surface reaction CH2CHCO(ads) + O(ads) → CHCHCO(ads) + OH(ads) on Ru(0001); optB88-vdW//rev-vdW-DF2 (remark: the same calculation in rev-vdW-DF2 missed its lab check); activation barrier from the separately adsorbed reactants 1.51 eV
elementary step MoCl5* + Si* ⟶ MoCl4* + SiCl* on Si-precovered Mo(110) at 10.7 Si per nm², periodic surface cell of 1.12 square nanometres; r2SCAN+rVV10//rev-vdW-DF2 (remark: the same calculation in rev-vdW-DF2 missed its lab check on clean surfaces' barriers; an adsorbed state may be short-lived; it may split as it lands; the saddle has no imaginary mode on a rigid slab; the barrier may be too low, as DFT didn't follow the whole path; DFT didn't follow the whole path); activation barrier from the separately adsorbed reactants 1.23 eV